Calculations on the reaction Sr-O + H2 → Sr-H + H-O of one molecule with one Sr-O bond in amorphous SrTiO<sub>3</sub> network (one 2.47 Å bond taken as a low-product site, its attacked Sr bound to 8 O and its leaving O bound to 1 Ti and 2 Sr at 102° and 117° to the bond) with transition-state theory on r2SCAN+rVV10 (remark: not checked against measurements; a learned potential made the glass; other bonds change too; may be several orders of magnitude too high; the search is unsure in glasses with a metal; reducing the cations instead may be far more favourable; the attacked bond doesn't fully break; a higher saddle may lie on the way; no tunnelling or back reaction) yield a log10 of the first-order rate constant in s⁻¹ at 25 °C for a molecule adjacent to the bond of 5.7 and a log10 of the reaction rate per bond in s⁻¹ at 25 °C, in equilibrium with the gas at 1 bar of -7.6.
With transition-state theory on r2SCAN+rVV10, we obtain for the reaction B-O + H2S → B-SH + H-O of one molecule with one B-O bond in borophosphosilicate glass with three B and two P to 14 Si (modelled as Si28B6P4O75) (at one 1.38 Å bond picked as typical, with the attacked B bonded to 3 O, and the leaving O to 1 B and 1 P at an angle of 142° to the bond) (remark: not checked against measurements; the glass is a bond-switching model; may be several orders of magnitude too high; no tunnelling or back reaction) a log10 of the first-order rate constant in s⁻¹ at 25 °C for a molecule adjacent to the bond of -19.4 and a log10 of the reaction rate per bond in s⁻¹ at 25 °C, in equilibrium with the gas at 1 bar of -25.7.
Calculations on Si diffusion toward the bulk at the (100) face of Ni in its ferromagnetic state (1.8 Si·nm⁻², most stable surface site → most stable 2.15–4.3 Å subsurface site) with r2SCAN+rVV10 + harmonic transition-state theory on rescaled rev-vdW-DF2 geometries and vibrations (remark: not checked against measurements; the saddle leads to a state with a displaced host atom) yield a log10 k (k in s⁻¹) at 200 °C of -28.1, a log10 k (k in s⁻¹) at 300 °C of -21.0 and a log10 k (k in s⁻¹) at 400 °C of -16.0.
Calculations on the reaction Si-O + H2S → Si-SH + H-O of one molecule with one Si-O bond in organosilicate glass (SiCOH) with one methyl group to each Si (modelled as Si22C22O33H66) (at one 1.63 Å bond picked for a low transition state, with the attacked Si bonded to 3 O and 1 C, and the leaving O to 2 Si at an angle of 132° to the bond) with transition-state theory on r2SCAN+rVV10 (remark: not checked against measurements; the glass is a bond-switching model; may be several orders of magnitude too high; rough, as the saddle's unstable mode wasn't resolved; no tunnelling or back reaction) yield a log10 of the first-order rate constant in s⁻¹ at 25 °C for a molecule adjacent to the bond of -19.0 and a log10 of the reaction rate per bond in s⁻¹ at 25 °C, in equilibrium with the gas at 1 bar of -20.4.
Calculations on the reaction Si-H + NH3 → Si-NH2 + H2 of one molecule with one Si-H bond in silicon-rich hydrogenated amorphous silicon nitride (SiN:H) with 13% H (modelled as Si52N56H16) (at one 1.49 Å bond picked for a low transition state, with the attacked Si bonded to 2 H and 2 N, and the leaving H to 1 Si) with transition-state theory on r2SCAN+rVV10 (remark: not checked against measurements; the glass is a bond-switching model; other bonds change too; may be several orders of magnitude too high; no tunnelling or back reaction) yield a log10 of the first-order rate constant in s⁻¹ at 25 °C for a molecule adjacent to the bond of -3.1 and a log10 of the reaction rate per bond in s⁻¹ at 25 °C, in equilibrium with the gas at 1 bar of -7.4.
Calculations on N in-diffusion at the Si-terminated (10-11) surface of hexagonal MoSi<sub>2</sub> (5.6 N/nm² (4/cell), weakest-bound adatom, surface → subsurface (≤ 2.15 Å deep), most stable site of each, rest on the surface) with r2SCAN+rVV10 + harmonic transition-state theory on rescaled rev-vdW-DF2 geometries and vibrations (remark: not checked against measurements; the layer reconstructs the surface, and other reconstructions may be lower; metastable, as a structure with another adatom moved lies lower; a whole plane shifted sideways, so it may depend on the slab's size; a lower route may have been missed; the saddle leads to a state with another adatom moved) yield a log10 k (k in s⁻¹) at 200 °C of -1.4, a log10 k (k in s⁻¹) at 300 °C of 1.1 and a log10 k (k in s⁻¹) at 400 °C of 2.8.
Calculations on out-diffusion of C at the C54-TiSi<sub>2</sub>(131) surface terminated by both Si and Ti (cell axes ordered a < b < c, 1.4 C/nm², subsurface (0–2.15 Å) → surface, most stable sites) with BEEF-vdW + harmonic transition-state theory on rescaled rev-vdW-DF2 geometries and vibrations (remark: not checked against measurements; a host atom moved far off its site; a lower minimum on the inner side makes the barrier from there higher; the highest saddle may be that of a move along the surface; rough, as the saddle is mainly a motion of other atoms; the saddle leads to a state with a displaced host atom) yield a log10 k (k in s⁻¹) at 200 °C of 9.5, a log10 k (k in s⁻¹) at 300 °C of 10.1 and a log10 k (k in s⁻¹) at 400 °C of 10.5.
Calculations on outward B diffusion at stepped Ru(10-15) (initial state: most stable subsurface site down to 2.15 Å, final state: most stable surface site, 1.0 B atoms nm⁻²) with r2SCAN+rVV10 + harmonic transition-state theory on rescaled rev-vdW-DF2 geometries and vibrations (remark: not checked against measurements; the highest saddle may be that of a move along the surface; the saddle leads to a state with a displaced host atom) yield a log10 k (k in s⁻¹) at 200 °C of 5.2, a log10 k (k in s⁻¹) at 300 °C of 6.6 and a log10 k (k in s⁻¹) at 400 °C of 7.6.